Computed values

At the r2SCAN with semicore states level, a Zn atom (bonded to 4 O at 1.94 to 2.14 Å) in amorphous InGaZnO4 of low density (5.24 g/cm³) (defect-free, quenched sample 8) (remark: such values missed their lab check; a learned potential made the glass) shows a ⁶⁷Zn NMR quadrupolar coupling parameter C_Q of 30.7 MHz.